* NbTiSr2O6 in P4/mmm: GGA-PBE ρ_calc 5.329 g cm⁻³, average nearest-neighbor distance 2.147 Å, a 4.005 Å, unit-cell edge length c 8.004 Å, ⟨d⟩ from the Ti site to its 6 NNs 1.998 Å